Computed values

Q: What does DFT-PBEsol give for a (100)-oriented tetragonal NbTiO4 surface (I-4m2) (7.8 Å thin film)?
A: The surface energy σ is 0.7 J/m².